Calculated properties

r2SCAN+rVV10 gives polar orthorhombic (Pca21) ZrO2 with Sc on 6.25% of the cation sites, compensating vacancies on 1.56% of the O sites and uncompensated vacancies on 3.12% of the O sites (stress-free, one quasi-random Zr30Sc2O61 cell) a ⟨Z*⟩ of Sc of 4.08 e, a ⟨Z*⟩ of Zr of 5.25 e and a ⟨Z*⟩ of O of -2.71 e.
B3LYP-D4/C-PCM predicts that the second transition state in the aqueous cleavage of the Si-F bond of Si(OSiH3)2(OH)-F (a cluster model of fluorinated SiO2) by water (3 further explicit waters, in pure water, associative path; at this point: 3 H transfers) has a Si–F_LG distance (LG: leaving group) of 1.772 Å and an imag. freq. (abs. value) of 528 cm-1.
HSE06+D3(BJ)//r2SCAN+rVV10 gives a 4-atom Ti cluster on monolayer h-BN (lowest form found, unreacted with the surface) (remark: the same calculation in r2SCAN+rVV10 missed its lab check) an energy per atom to break the cluster up completely into isolated adatoms on the surface of 1.41 eV, an E_b = (E_slab + n E_atom − E_cluster/slab)/n of 2.08 eV and an energy cost of dividing into two surface-bound clusters with 2 and 2 atoms of 3.67 eV.
r2SCAN on r2SCAN+rVV10 geometries gives a freestanding (011)-oriented ZrO₂ thin film 6 cation layers thick, cut from the ferroelectric orthorhombic Pca2_1 phase (polar axis c, with 1 × (F⁻ added on the positive face and O replaced by F on the negative face) per 38 Å² cell) (remark: not checked against measurements; rough, as the bare film leaves this phase) an energy change relative to the clean slab per surface charge pair added, with HF uptake and H₂O release (negative if favourable) of -1.671 eV.
PBEsol gives Ti-doped monoclinic HfO₂ (P21/c) with 25% of cation sites substituted (stress-free, one quasi-random Hf24Ti8O64 cell) (remark: not checked against measurements) a mean optical dielectric constant of 5.52.
DD-PBE0 gives O interstitial in an amorphous In-Ga mixed oxide (In:Ga = 2:1 by moles of metal) (at a site where it rests at charge 0 as a peroxide ion, with O bonded to Ga at 2.14 Å, In at 2.24 Å, In at 2.44 Å, and O bonded to Ga at 2.05 Å, In at 2.23 Å, In at 2.40 Å, In at 2.63 Å, Fermi level at the conduction band minimum, against ½O2) (remark: a learned potential made the glass; not checked against measurements, and a related check on crystals missed; one site in one model) an energy required to form the defect in charge state 0 of 1.29 eV and an energy required to form the defect in charge state -2 of -1.81 eV.
LAK + defect scattering theory predicts that an Al-site vacancy (VAl) in Ru₂Al₃ (I4/mmm) (the 4e Al site) (remark: not checked against measurements) has a direction-averaged residual resistivity per atomic percent in the dilute limit of 34.6 μΩ cm per at.%.
HSE06 on r2SCAN+rVV10 geometries predicts that Nb/N co-substituted tetragonal Hf₀.₅Zr₀.₅O₂ of space group P42/nmc, with Nb on 6.25% of cation sites and N on 3.12% of anion sites (stress-free, one quasi-random Hf15Zr15Nb2O62N2 cell) (remark: not checked against measurements) has a highest occupied energy level vs. that of the polar Pca2_1 polymorph, aligned on the anions of -0.10 eV and a CBM position referenced to the CBM of the polar Pca21 phase, using anion alignment of 0.15 eV.